First-principles data

Task: estimate the rev-vdW-DF2 result for SiH3SiH2 adsorbed on Co/Si-terminated CoSi(100) precovered with 13.7 Si per nm² (1.17 nm² cell).
Answer: shortest bond from adsorbate Si to surface Si 2.35 Å, r_max(Si–H), adsorbate-internal bonds 1.50 Å and silicon–silicon bond length in the adsorbate 2.35 Å

Q: What does rev-vdW-DF2 give for SiHCl2 adsorbed on Si-terminated TaSi2(10-12) precovered with 7.9 Br per nm² (1.53 nm² cell) (remark: the surface itself rearranges; the layer rearranges into a higher form than its reference, and a lower one may exist; the layer has a lower arrangement that the search missed; may include a further rebuilding of the surface)?
A: The shortest bond from adsorbate Si to surface Si is 2.42 Å, the r_max(Cl–Si), adsorbate-internal bonds is 2.08 Å and the intra-adsorbate Si–H bond length is 1.48 Å.

Task: estimate the rev-vdW-DF2 result for SiH3SiHSiH3 adsorbed on Si-terminated tetragonal MoSi2(112) precovered with 9.7 CO per nm² (1.24 nm² cell) (remark: the surface itself rearranges; the layer rearranges into a lower form than its reference; the layer has a lower arrangement that the search missed; may include a further rebuilding of the surface).
Answer: shortest bond from adsorbate Si to surface Si 2.38 Å, r_max(Si–H), adsorbate-internal bonds 1.51 Å and silicon–silicon bond length in the adsorbate 2.35 Å

Task: estimate the rev-vdW-DF2 result for SiH3SiH2SiH2 adsorbed on the F-precovered Si-terminated C54-TiSi2(111) surface (15.4 F/nm²) (1.36 nm² cell) (remark: the surface itself rearranges; the layer rearranges into a lower form than its reference; the layer has a lower arrangement that the search missed; may include a further rebuilding of the surface).
Answer: shortest bond from adsorbate Si to surface Si 2.39 Å, r_max(Si–H), adsorbate-internal bonds 1.50 Å and silicon–silicon bond length in the adsorbate 2.35 Å